Calculated properties

r2SCAN gives In4GaSb5 (I-4) a volume of 33.8 Å³/atom.
r2SCAN predicts that In2Al2AsSb3 (Pmm2) (remark: without LO-TO splitting) has a highest zone-center phonon of 329 cm-1.